Simulation summary

## Tl₄ZrTe₄ in C2/m, no. 12, (110) surface plane, 8.1 Å thick film
HSE06 results
ionization potential (IP): 4.79 eV

## cubic perovskite BaNbO₃, Re atom occupying a Nb lattice site, 1 of 8 replaced
r2SCAN results
a-axis lattice constant: 4.090 angstrom
mean distance between the dopant and its 6 nearest neighbours: 2.084 angstrom
volumetric strain based on volume per atom: -0.707 %

## Cd₂ZnSeTe₂ in I4̄m2, no. 119, (100) surface plane, 8.8 Å thick film
HSE06 results
calculated direct gap Eg,dir: 2.139 eV

## TiNi₄P₂ in P4₂/mnm, no. 136, (001) surface plane, 3.5 Å thick film
HISS results
density of states N(E) averaged over approximately EF ± 0.2 eV: 0.599 states/eV per atom